Calculated properties

Calculations on polar orthorhombic (Pca21) HfO2 with Ta on 6.25% of the cation sites and N on 3.12% of the anion sites (stress-free, one quasi-random Hf30Ta2O62N2 cell, uniform polarization reversal with the polar and spacer layers swapping roles) with HSE06 on r2SCAN+rVV10 geometries yield a calculated E_gap (at the transition state) of 5.36 eV.

Calculations on the gas-phase dissociation PdCl2 → PdCl + Cl with B2GP-PLYP-D3(BJ)//ωB97X-D3(BJ) (remark: not checked against measurements) yield a ΔE_diss(0 K) of 2.11 eV.

With LAK + Boltzmann transport with a constant mean free path, we obtain for CaRh3B2 (P6/mmm, No. 191) (geometry optimized at the r²SCAN level) (remark: the same calculation in r2SCAN missed its lab check; a component's sign depends on the scattering that is assumed) an ordinary R_H at 295 K (H ∥ a, low-field limit, negative if electron-like) of -0.147 ×10⁻¹⁰ m³/C, an ordinary Hall resistivity per unit field ρ_H/B at 295 K for weak B along c (negative for electron-like conduction) of 2.19 ×10⁻¹⁰ m³/C and a directionally averaged low-field Hall coefficient R_0 at T = 295 K of 0.631 ×10⁻¹⁰ m³/C.

With LAK with a full core hole on r2SCAN geometries, we obtain for an O atom (neighbours Zn at 2.00 Å (which has 4 O), Zn at 2.03 Å (4 O), In at 2.08 Å (4 O), In at 2.20 Å (5 O); 2.93 Å from the defect) at an O vacancy (charge 0; the missing O was bonded to 2 In and 2 Zn; nearest metals Zn at 1.8 Å, In at 1.9 Å, Zn at 2.2 Å, In at 2.5 Å and In at 2.9 Å) in amorphous In-Ga-Zn oxide (In:Ga:Zn = 2:1:2) (1 eV broadening, energy scale calibrated to ZnO's measured peak) (remark: such values missed their lab check; a learned potential made the glass; it may ionize in a larger cell) a photon energy at which the O K-edge absorption cross section first reaches 0.25 Mb of 531.81 eV, a centroid energy of the O K-edge absorption spectrum between 528 and 548 eV of 538.55 eV, an oxygen K-edge absorption peak energy (1st of 5 peaks) of 533.2 eV, an O K-edge XAS peak position (peak 2 of 5) of 535.8 eV, an energy of the 3rd of 5 absorption maxima at the oxygen K edge of 539.7 eV and a 4th peak energy in O K-XANES (of 5 peaks) of 543.0 eV.

With ωB97M-V//ωB97X-D3(BJ), we obtain for MoF(NH2)⁻ formation by electron attachment to gas-phase MoF2(NH2) with loss of a neutral fluorine atom (remark: not checked against measurements; a ground state's spin is unsure) a 0 K thermochemical limit for the reaction of 4.70 eV.

With PBEsol, we obtain for the band of the antisymmetric Mo-O stretch of O bonded to Mo (one mode per cell) at the reacting site after the step Ge-H* + MoO2Cl2 → Ge-MoO2Cl* + HCl on Ge(100)-(2×1)-H phase with all dimers doubly occupied as H–Ge–Ge–H (simulation cell of 1.3 nm²) (remark: the product may have lower forms) a bond length averaged over the stretching bonds of 1.691 angstrom.

With r2SCAN+rVV10, we obtain for the reaction [C2H5O]* + RuCp2 → C5H5* + [C2H5O]Ru(C5H5) (RuCp2 = bis(cyclopentadienyl)ruthenium) at a full inhibitor layer of ethanol (bound by EtOH → C2H5O* + ½ H2; 6.7 per nm²), less one molecule per cell, on clean TiN(100) (supercell area of 1.78 nm²) (remark: not checked against measurements; a lower path may exist; from a constrained structure, not a true saddle; its electronic state is in doubt) an activation barrier relative to the adsorbed state of 4.78 eV.

Calculations on interstitial H atom in the vicinity of the a-SiO2/a-InGaZnO4 interface (5.7 Å inside a-SiO2 from interface 1, coordinated by 1 O (q = +1) or 1 Si (q = -1)) with HSE06 (remark: one site in one model; its depth differs with its charge) yield an integrated spin density in charge state +1 of 0.00 μ_B, a shortest bond length of the H atom, to O, charge state +1 of 0.971 angstrom and a q_IAO(H), charge state +1 of 0.42 e.

With r2SCAN, we obtain for the polar o-phase of Hf0.5Zr0.5O2 (Pca2₁) ((111) film, -3% biaxial strain, Hf16Zr16O64 SQS cell, single domain, axis 1 = long axis, axis 3 ∥ P (fluorite reference)) (remark: not checked against measurements) an elastic stiffness coefficient c44 (Voigt notation) of 95 GPa, an elastic stiffness coefficient c55 (Voigt notation) of 101 GPa and an elastic stiffness coefficient c66 (Voigt notation) of 142 GPa.

With r2SCAN, we obtain for P on the Si site in zircon (ZrSiO4) (charge +1, atom: O with 1 P at 1.54 Å and 2 Zr at 2.23 to 2.36 Å, 1.5 Å from the defect) a ground-state q_Bader(O) of -1.49 e and an O Bader charge variation ΔQ with respect to the perfect lattice of -0.01 e.

Calculations on Yb:Hf0.5Zr0.5O2 in the antipolar Pbca phase, 12.5 cation% Yb, with compensating V_O on 3.12% of O sites (cell and ions relaxed to zero stress, single Hf14Zr14Yb4O62 SQS cell) with r2SCAN+rVV10 yield an Yb effective coordination number of 6.7, an average bond length of Yb of 2.256 angstrom, a Hf effective coordination number of 6.6, an average bond length of Hf of 2.124 angstrom, a Zr effective coordination number of 6.6 and an average bond length of Zr of 2.142 angstrom.

With CCSD(T)//ωB97X-D3(BJ), we obtain for gaseous CrO2Br (name: bromodioxochromium) (remark: not checked against measurements; spin-contaminated) a vertical ionization potential of 10.98 eV, a vertical electron affinity of 3.05 eV and an electron affinity E(optimized neutral) − E(optimized anion) of 3.53 eV.

With RPBE on rescaled r2SCAN geometries, we obtain for a free-standing [111] NW (diameter 1.73 nm) of Ta (tantalum metal) (Im-3m, No. 229) (periodic cell containing 37 atoms) (remark: this method missed its lab check on elements' work functions) a WF of 4.20 eV.

With scalar-relativistic Hartree-Fock, we obtain for a free pair of neutral helium and cesium atoms (pair energy minus the sum of the isolated-atom energies, lowest state found) (remark: not checked against measurements) an interaction energy at a separation of 1.4 Å of 10.15 eV, an interaction energy at a separation of 1.5 Å of 7.533 eV, an interaction energy at a separation of 1.6 Å of 5.562 eV, an interaction energy at a separation of 1.8 Å of 2.988 eV, an interaction energy at a separation of 2 Å of 1.591 eV and an interaction energy at a separation of 2.2 Å of 0.857 eV.

Calculations on gaseous Sn(OH)2 (name: dihydroxotin) with ωB97M-V//ωB97X-D3(BJ) yield a proportion of O 2p character in the vertically ionised molecular orbital of 41 %, a proportion of Sn 5s character in the vertically ionised molecular orbital of 34 %, a proportion of Sn 5p character in the vertically ionised molecular orbital of 21 % and an rms radius of the orbital vacated by ionization without geometry relaxation of 1.8 angstrom.

With ωB97X-D3(BJ), we obtain for gaseous Rh(allyl)(CO)3⁺ (doublet, cation of: (allyl)tricarbonylrhodium) a net atomic charge of rhodium in the Hirshfeld scheme of 0.39 e, an allyl ligand charge (Hirshfeld) of 0.22 e, a least positive Hirshfeld partial charge among the CO ligands of 0.13 e, a highest sum of the C and O Hirshfeld charges within one carbonyl ligand of 0.14 e, a Hirshfeld spin on Rh of 0.79 and a Hirshfeld spin population on the allyl ligand of 0.03.

With LDA, we obtain for wurtzite AlN doped with 25% Sc on the cation sites ((0001) film, +3% biaxial strain, one Al36Sc12N48 SQS) (remark: the same calculation in r2SCAN+rVV10 missed its lab check) an ion-clamped dielectric constant perpendicular to c of 5.22 and an ε∞ (E ∥ c) of 5.57.

With HSE06, we obtain for regular O site near the interface between amorphous In2O3 and amorphous HfO2 on top of it (1.3 Å into the amorphous In2O3 from interface 1, total charge +1, reaction: O-H → H on another O, sought towards the channel's middle) (remark: one path at one site in one model; not checked against measurements) a forward activation energy of 0.11 eV, a reverse barrier of 0.54 eV and an energy of reaction (final minus initial state) of -0.43 eV.

With ωB97M-V//r2SCAN+rVV10, we obtain for the ligand transfer F* + HCl → Cl* + HF, which hands Cl to a top Al atom (originally bonded to 2 O and 2 F) on fluorinated alpha-Al2O3(0001), 10.2 F/nm² (cell area 1.37 nm²) (remark: not checked against measurements; the starting site has a lower form) a binding energy of the reactant on the surface before reaction (negative if bound) of -0.37 eV, a ΔE_r from isolated reactants to desorbed products of 0.17 eV, a ΔE from separated reactants to adsorbed products, prior to desorption of -0.03 eV and a desorption energy (E_des) of the gas-phase product of 0.20 eV.

Calculations on an O atom (of a hydroxyl; neighbours Ga at 1.90 Å (which has 4 O), Ga at 2.03 Å (5 O); H at 0.978 Å; 0.98 Å from the defect) at interstitial H (charge +1; as a hydroxyl; nearest metals Ga at 2.3 Å, Ga at 2.4 Å, In at 2.6 Å, Ga at 3.0 Å and Ga at 3.0 Å) in amorphous InGaZnO4 quenched at 3 K/ps with LAK on r2SCAN geometries (remark: such values missed their lab check; a learned potential made the glass) yield a ¹⁷O NMR quadrupolar coupling parameter C_Q of 5.36 MHz and a η_Q of 0.84.

With r2SCAN+rVV10, we obtain for (Y, F)-codoped ZrO2 in the antipolar Pbca structure (3.12% cation and 1.56% anion substitution, respectively) (cell and ions relaxed to zero stress, single Zr31YO63F SQS cell) a volume per cation of 33.83 Å³.

With harmonic transition-state theory on optB88-vdW//rev-vdW-DF2, we obtain for *AlCl3F → *AlCl2F + *Cl on Al3Ti(110) (Al-terminated) (remark: the same calculation in rev-vdW-DF2 missed its lab check on barriers) a lg(k_fwd/s⁻¹) at 200 °C of 12.3, a lg(k_fwd/s⁻¹) at 300 °C of 12.3, a lg(k_fwd/s⁻¹) at 400 °C of 12.3 and a log10(k_rev/s⁻¹) at 300 °C, per site at unit coverages of 9.4.

With BEEF-vdW on rev-vdW-DF2 geometries, we obtain for an ordered monolayer of the phosphonic acid C12H11O3P (R-PO(OH)2 → RPO3H* + ½ H2, R = biphenyl-4-yl) on clean Cu(111) (remark: not checked against measurements; a small difference, which magnifies errors) a differential reaction energy per molecule from 3.64 to 4.55 molecules/nm² (negative = favorable) of -0.6 eV and a differential reaction energy per molecule from 4.55 to 5.21 molecules/nm² (negative = favorable) of 7.2 eV.

With r2SCAN+rVV10, we obtain for Li on the Cd site in wurtzite cadmium(II) sulfide (P6_3mc, No. 186) a r_min(Li–S), charge state q = +1 of 2.29 angstrom and an off-centre displacement of the Li atom at charge +1 of 0.47 angstrom.